Calculated properties

CaPtPdGa₂ (space group I4̄m2), Ge_Ga, 1 in 10; DFT-r2SCAN; lattice constant a: 4.176 Å; lattice constant c: 10.65 Å; mean distance from the doped site to its 5 nearest neighbours: 2.512 Å; change in volume per atom: -0.317 %
La₂CoCuO₆ (space group R3̄); DFT-PBEsol; lattice constant a: 5.471 Å; lattice constant c: 12.95 Å